Compound	Space group	Case	Method	Result
AlAg2Au5(1 0 0) slab	Pbam	11.2 Å film	EAM (force field)	surface energy γ 1.23 J/m2
ScY3La3Se8	R-3m	-	r2SCAN	a-axis lattice constant 8.244 Å; lattice constant c 20.75 Å